First-principles data

When Al(Si)-Feᵢ in Si (charge 0, spin 3/2, about Cs symmetry, nucleus: Si with 4 Si at 2.32 to 2.39 Å and 1 Fe at 2.50 Å, 2.5 Å from the atom with the most spin) is calculated with PBEsol on HSE06 geometries (remark: the isotropic part lacks core polarization), the isotropic ²⁹Si hyperfine parameter A_iso is 2.73 MHz and the silicon-29 dipolar hyperfine coupling constant (A∥ − A_iso)/2 is 0.84 MHz. We ran PBEsol on HSE06 geometries on Al(Si)-Hᵢ in β-Si₃N₄ (charge -1, spin 1/2, about Cs symmetry, nucleus: Si with 4 N at 1.70 to 1.75 Å, 3.0 Å from the atom with the most spin, mean of 2 alike) (remark: this charge is never the stable one; the isotropic part lacks core polarization) and found that its isotropic ²⁹Si hyperfine parameter A_iso is 1.24 MHz and its silicon-29 dipolar hyperfine coupling constant (A∥ − A_iso)/2 is -0.68 MHz. When P(C)-Hᵢ in 4H-SiC [#186] (4H polytype, charge +1, spin 1/2, on the hexagonal site of C, about Cs symmetry, nucleus: Si with 3 C at 1.85 to 1.86 Å and 1 P at 2.18 Å, 3.88 Å from the atom with the most spin) is calculated with PBEsol on HSE06 geometries (remark: this charge is never the stable one; the isotropic part lacks core polarization), the isotropic ²⁹Si hyperfine parameter A_iso is -71.0 MHz and the silicon-29 dipolar hyperfine coupling constant (A∥ − A_iso)/2 is -15.8 MHz. We ran PBEsol on HSE06 geometries on interstitial Au in alpha-quartz SiO2 [P3221] (charge +2, spin 1/2, about C2 symmetry, nucleus: Si with 4 O at 1.57 to 1.70 Å, 2.91 Å from the atom with the most spin, mean of 2 alike) (remark: the isotropic part lacks core polarization) and found that its isotropic ²⁹Si hyperfine parameter A_iso is 3.87 MHz and its silicon-29 dipolar hyperfine coupling constant (A∥ − A_iso)/2 is 0.42 MHz.